[QSGW with the vertex] Ca2HfO4 (Pbam, #55): quasiparticle band gap from QSGW including vertex corrections = 7.20 eV, vertex-corrected QSGW direct band gap = 7.20 eV
[DD-r²SCANH] C4S2F12 (P2_1/c, #14): theoretical VBM–CBM gap = 8.61 eV
[r2SCAN meta-GGA] Ti2Ni2Sn (P4_2/mnm, #136): mean atomic volume = 14.7 Å3/atom
[r2SCAN meta-GGA] Nb4AlC3 (P63/mmc), (10-12) surface: workfunction = 3.53 eV
[r²SCAN+U+rVV10] Cu2RuO5 (I4mm, #107): bulk modulus B0 = 41 GPa
[HSE06 without dispersion (on r²SCAN+rVV10's structures)] In3Te4 (R-3m, #166), scheme: MBD-FI, parts: layers: exfoliation energy per unit area from dispersion-uncorrected HSE06 = 0.8 meV/Å²
[r2SCAN meta-GGA] Zr2V3Si4 (Pnma), (120) surface: surface energy per unit area = 2.36 J/m2
[r2SCAN meta-GGA] UZrN2 (R-3m, #166): shear modulus G = 130 GPa, elastic modulus = 328 GPa
[band alignment in G0W0 (on r²SCAN's bands)] RaSr3Ti4O12 (I4mm, #107), (1 0 0) facet (remark: from the mean of two faces 3.1 eV apart): G₀W₀ ionization energy (IE) of the lowest-energy facet = 5.87 eV, G0W0 electron affinity = 2.26 eV
[vdW-DF-cx] Sr3Ir (Cmcm, #63): E_form = -0.15 eV/atom
[r²SCAN+rVV10] La4ZnTe3 (Pm-3m): density ρ = 6.29 g/cm^3, energy relative to competing phases = 34 meV/atom, cohesive energy = 4.69 eV/atom, DOS at the Fermi level = 0.59 per eV per atom
[the study of a defect (r²SCAN, against HSE06's band edges)] alpha-dibismuth trimolybdenum dodecaoxide, F interstitial: ΔHf of the defect at EF = E_VBM + Eg/2 in its most favorable growth limit = 0.88 eV, energy to form the interstitial from its elemental reservoir at a mid-gap Fermi level = -1.93 eV